Relaxed structures from a DFT study of B on Ga's site next to Ga on As's site in GaAs (F-43m)

They can include metastable forms, forms that only their symmetry keeps from distorting, and reference structures, such as a clean host or a free molecule. Many lattices were held, and may come from another functional. Learned potentials proposed many of the starting structures, and made any amorphous part.

A supercell with the defect (107 As, 1 B and 108 Ga atoms, charge -1, net moment 1 μB), relaxed in HSE06:
216
Lattice="0 0 -17.0037 17.0042 0 0 0 -17.0043 0" pbc="T T T"
Ga 11.343 -17.001 -17
Ga 14.213 -14.213 -17.002
Ga 17.001 -11.344 -17.001
Ga 0.018 -5.637 -16.995
Ga 5.632 -0.017 -16.998
B 16.945 -16.948 -16.938
As 1.219 -15.729 -15.717
As 15.727 -1.22 -15.715
As 7.07 -15.596 -15.597
As 12.75 -15.579 -15.58
As 4.199 -12.811 -15.608
As 9.915 -12.754 -15.589
As 15.578 -12.75 -15.58
As 1.416 -9.921 -15.589
As 7.072 -9.935 -15.596
As 12.753 -9.916 -15.589
As 4.25 -7.083 -15.585
As 9.934 -7.072 -15.596
As 15.594 -7.073 -15.595
As 1.449 -4.26 -15.57
As 7.082 -4.25 -15.585
As 12.81 -4.2 -15.607
As 4.254 -1.451 -15.575
As 9.92 -1.416 -15.59
Ga 14.211 -16.996 -14.207
Ga 5.65 -14.182 -14.179
Ga 11.331 -14.168 -14.17
Ga 16.996 -14.212 -14.207
Ga 2.828 -11.356 -14.182
Ga 8.496 -11.339 -14.173
Ga 14.168 -11.331 -14.17
Ga 0 -8.498 -14.176
Ga 5.665 -8.507 -14.177
Ga 11.338 -8.496 -14.173
Ga 2.827 -5.678 -14.154
Ga 8.506 -5.665 -14.177
Ga 14.181 -5.65 -14.179
Ga 0.018 -2.774 -14.248
Ga 5.675 -2.826 -14.157
Ga 11.355 -2.828 -14.182
Ga 2.773 -0.019 -14.25
Ga 8.496 -0.001 -14.177
As 4.204 -15.602 -12.799
As 9.914 -15.587 -12.757
As 1.406 -12.779 -12.779
As 7.074 -12.762 -12.762
As 12.749 -12.749 -12.753
As 4.246 -9.932 -12.764
As 9.918 -9.918 -12.756
As 15.586 -9.915 -12.756
As 7.087 -7.087 -12.759
As 12.761 -7.075 -12.761
As 9.931 -4.246 -12.764
As 15.6 -4.204 -12.798
As 1.415 -1.416 -12.757
As 12.778 -1.406 -12.779
As 15.576 -15.577 -12.744
As 1.415 -7.098 -12.742
As 4.255 -4.256 -12.75
As 7.095 -1.416 -12.743
Ga 11.348 -17.002 -11.355
Ga 2.83 -14.176 -11.35
Ga 17.002 -11.349 -11.355
Ga 17.002 -5.644 -11.362
Ga 5.644 0.001 -11.363
Ga 8.495 -14.174 -11.338
Ga 14.164 -14.164 -11.331
Ga 5.664 -11.342 -11.34
Ga 11.334 -11.335 -11.334
Ga 2.831 -8.517 -11.337
Ga 8.502 -8.502 -11.337
Ga 14.173 -8.495 -11.337
Ga 5.671 -5.671 -11.337
Ga 11.341 -5.664 -11.34
Ga 2.834 -2.835 -11.344
Ga 8.516 -2.831 -11.337
Ga 14.175 -2.83 -11.35
Ga 17.002 0.002 -11.343
As 1.415 -15.587 -9.922
As 7.072 -15.593 -9.929
As 12.746 -15.584 -9.92
As 4.246 -12.76 -9.924
As 9.916 -12.755 -9.918
As 15.584 -12.747 -9.92
As 1.411 -9.931 -9.926
As 7.084 -9.923 -9.921
As 12.755 -9.917 -9.918
As 4.253 -7.097 -9.925
As 9.922 -7.084 -9.921
As 15.592 -7.072 -9.928
As 7.097 -4.253 -9.924
As 1.416 -4.25 -9.923
As 12.758 -4.246 -9.923
As 4.249 -1.417 -9.923
As 9.931 -1.411 -9.926
As 15.586 -1.416 -9.922
Ga 14.167 -17.001 -8.509
Ga 5.664 -14.176 -8.503
Ga 11.333 -14.172 -8.493
Ga 17.001 -14.167 -8.509
Ga 2.83 -11.337 -8.506
Ga 8.5 -11.339 -8.5
Ga 14.172 -11.333 -8.493
Ga 0 -8.505 -8.502
Ga 5.669 -8.507 -8.499
Ga 11.339 -8.5 -8.5
Ga 2.835 -5.675 -8.512
Ga 8.507 -5.669 -8.499
Ga 14.175 -5.664 -8.502
Ga 0.003 -2.829 -8.504
Ga 5.675 -2.835 -8.512
Ga 11.337 -2.83 -8.504
Ga 2.83 -0.002 -8.504
Ga 8.505 0 -8.502
As 4.247 -15.589 -7.084
As 9.927 -15.593 -7.067
As 15.578 -15.579 -7.099
As 7.084 -12.758 -7.083
As 12.756 -12.757 -7.074
As 1.41 -12.747 -7.091
As 4.25 -9.924 -7.083
As 9.921 -9.921 -7.083
As 15.593 -9.927 -7.066
As 1.417 -7.084 -7.084
As 7.088 -7.088 -7.084
As 12.758 -7.083 -7.082
As 4.26 -4.26 -7.103
As 9.924 -4.25 -7.082
As 15.59 -4.247 -7.083
As 1.417 -1.417 -7.084
As 7.083 -1.417 -7.084
As 12.75 -1.412 -7.089
Ga 16.993 -16.99 -5.679
Ga 2.823 -14.165 -5.678
Ga 8.497 -14.177 -5.658
Ga 14.175 -14.175 -5.651
Ga 5.666 -11.344 -5.661
Ga 11.337 -11.338 -5.661
Ga 2.834 -8.504 -5.664
Ga 8.505 -8.505 -5.664
Ga 14.177 -8.497 -5.658
Ga 0.009 -5.652 -5.658
Ga 5.67 -5.67 -5.667
Ga 11.344 -5.665 -5.66
Ga 2.848 -2.845 -5.68
Ga 8.502 -2.834 -5.664
Ga 14.168 -2.823 -5.674
Ga 5.651 -0.01 -5.657
Ga 11.362 -17.002 -5.638
Ga 17.002 -11.362 -5.638
As 1.413 -15.581 -4.274
As 15.586 -1.41 -4.269
As 7.073 -15.596 -4.244
As 12.801 -15.6 -4.202
As 4.245 -12.764 -4.248
As 9.923 -12.761 -4.243
As 15.6 -12.801 -4.203
As 1.416 -9.922 -4.246
As 7.086 -9.923 -4.248
As 12.761 -9.923 -4.243
As 4.25 -7.084 -4.247
As 9.923 -7.085 -4.247
As 15.596 -7.073 -4.243
As 1.429 -4.23 -4.244
As 7.083 -4.25 -4.247
As 12.765 -4.244 -4.247
As 4.227 -1.425 -4.243
As 9.921 -1.416 -4.246
Ga 0.006 -14.254 -2.763
Ga 5.633 -14.205 -2.819
Ga 11.35 -14.177 -2.827
Ga 2.83 -11.345 -2.829
Ga 8.499 -11.346 -2.828
Ga 14.177 -11.35 -2.827
Ga 0.007 -8.496 -2.824
Ga 5.669 -8.503 -2.83
Ga 11.346 -8.498 -2.828
Ga 8.502 -5.668 -2.83
Ga 2.848 -5.647 -2.823
Ga 14.204 -5.634 -2.819
Ga 5.643 -2.846 -2.825
Ga 11.344 -2.83 -2.829
Ga 0.104 -2.7 -2.835
Ga 2.685 -0.108 -2.833
Ga 8.494 -0.007 -2.825
Ga 14.253 -0.005 -2.761
As 4.189 -15.654 -1.44
As 9.919 -15.589 -1.416
As 1.411 -12.763 -1.415
As 7.067 -12.771 -1.418
As 12.778 -12.779 -1.405
As 4.247 -9.923 -1.416
As 9.928 -9.929 -1.413
As 15.589 -9.919 -1.416
As 1.42 -7.072 -1.416
As 7.083 -7.083 -1.412
As 12.77 -7.068 -1.418
As 4.218 -4.219 -1.384
As 9.922 -4.247 -1.415
As 15.652 -4.192 -1.434
As 7.07 -1.421 -1.416
As 12.762 -1.412 -1.414
As 15.729 -15.729 -1.217
Ga 1.194 -1.186 -1.111
Ga 2.755 -14.265 -0.014
Ga 8.495 -14.178 0.001
Ga 5.637 -11.369 0.001
Ga 11.351 -11.352 0
Ga 2.831 -8.497 0
Ga 8.505 -8.505 -0.001
Ga 14.177 -8.496 0.001
Ga 5.65 -5.65 -0.008
Ga 11.367 -5.638 0.001
Ga 8.495 -2.831 -0.001
Ga 14.263 -2.754 -0.012
Ga 2.724 -2.735 -0.044
